Computed values

| Formula | Space group | System | Functional | Remark | Result |
|---|---|---|---|---|---|
| In3GaSb4 | C2 | neutral Sb interstitial, 24-atom cell, from the pure elements | r2SCAN+SOC | doubtful: it includes the strain energy of another functional's geometry | energy of formation 1.07 eV |
| tetragonal SrAgO2 | P4/mmm, No. 123 | neutral interstitial H (H_i), 32-atom cell, μ_i = μ_i(pure element) | r2SCAN meta-GGA | doubtful | energy of formation -0.62 eV |
| triclinic Hf3ZrFe4Cu2 | P1, No. 1 | - | PET-OMat-S (machine-learned potential) | - | volume per atom 15.4 A^3/atom |
| rhombohedral Ga3Al5P8 | R3m, No. 160 | neutral vacancy on the Ga sublattice (VGa) (site 1 of 3), 48 atoms/cell | r2SCAN meta-GGA | - | mean radial displacement of the defect's first coordination shell (positive outward) -0.110 Å; displacement d_max of the most displaced host atom 0.119 Å |
| tetragonal Ti5Co4Al | P4/mmm, No. 123 | (101) slab, film thickness 5.7 Å | DFT (PBEsol) | - | average nearest-neighbour interatomic distance 2.398 Å; slab thickness between the outermost nuclei 4.941 Å; shortest nearest-neighbor distance 2.287 Å |
| tetragonal InBN2 | I-42d, No. 122 | (110) slab, film thickness 9.5 Å | HSEsol | - | E_vac − E_VBM 5.60 eV |
| monoclinic Ni4Au | C2/m, No. 12 | - | HSE06 hybrid DFT | doubtful: the cell isn't fully relaxed | volume per atom 13.1 A^3/atom |
| monoclinic Sn2PtSe6 | C2/m, No. 12 | - | HSE06 hybrid DFT | - | calculated widest DOS gap near the Fermi level E_F 1.044 eV; calculated HOMO-LUMO gap 1.044 eV |
| trigonal Cd2Zn4SeTe5 | P3m1, No. 156 | neutral vacancy on the Cd sublattice (VCd) (site 1 of 2), 36-atom cell, μ_i = μ_i(pure element) | DFT-LDA | doubtful: it includes the strain energy of another functional's geometry | energy of formation 2.13 eV |
| rhombohedral Ta6Zn7 | R-3m, No. 166 | - | DFT (PBEsol) | - | D(E) averaged from about 0.4 eV below to about 0.4 eV above E_F 0.568 states/eV per atom |
| monoclinic In2Ga3Al3N8 | Cm, No. 8 | neutral vacancy on the N sublattice (VN) (site 4 of 8), 32 atoms/cell | r2SCAN meta-GGA | - | mean radial displacement of the defect's first coordination shell (positive outward) 0.057 Å; displacement d_max of the most displaced host atom 0.128 Å |
| tetragonal FeSn4 | P4/mcc, No. 124 | (101) slab, film thickness 4.2 Å | DFT (PBEsol) | - | electron work function 4.30 eV |